Simulation summary

formula, system, method, remark, result
clean (0001) surface of ruthenium, "C atom (bonded to 3 H and Al, and to Ru of the surface; one of 2 alike) of intact adsorbed AlMe2(OiPr), coverage 0.99 per nm²", PBEsol ΔSCF on r2SCAN+rVV10 geometries, "its lab check passed, but had no case like this; at best metastable, as a reacted form is lower", "core-level C 1s binding energy (from the Fermi level, calibrated to one measured line) 283.52 eV"
α-cristobalite SiO2(101) with 4.9 single silanols per nm², "C atom (in C4H11N2, which has no bond to the surface; bonded to 2 N and C) of reacted N,N'-dimethylacetamidine (turned into C4H11N2 (with H from the slab, with no bond to the surface)), coverage 0.61 per nm²", r2SCAN ΔSCF on r2SCAN+rVV10 geometries, "its lab check passed, but had no case like this; other products may be lower; less sure, as electrons probably drifted into a level that the hole pulls down", "core-level C 1s binding energy (from the vacuum level of the adsorbate-free surface, calibrated to one measured line) 293.81 eV"
hydroxylated m-HfO2(-111) slab with 2.3 singly coordinated and 2.3 bridge-bonded OH groups per nm² of surface, "C atom (in C5H5Hf; bonded to H, 2 C and Hf; one of 5 alike) of the adsorbed product of the step O-H* + (O)2Hf(C5H5)(NMe2)* → (O)3Hf(C5H5)* + HNMe2 (earlier: HfCp(NMe2)3 binds at O-H and loses NMe2 as HNMe2, then the grafted group loses NMe2 as HNMe2 to another O-H), coverage 0.76 per nm²", PBEsol ΔSCF on r2SCAN+rVV10 geometries, "its lab check passed, but had no case like this; the product may have lower forms", "core-level C 1s binding energy (from the vacuum level of the adsorbate-free surface, calibrated to one measured line) 290.10 eV"
Mo(110)-(2×1) with 0.5 ML of O in threefold hollow sites, "C atom (bonded to 3 H and In; C-In 2.18 Å; one of 2 alike) of intact adsorbed InMe3, coverage 0.89 per nm²", RPBE ΔSCF on r2SCAN+rVV10 geometries, "its lab check passed, but had no case like this; at best metastable, as a reacted form is lower", "core-level C 1s binding energy (from the Fermi level, calibrated to one measured line) 282.84 eV"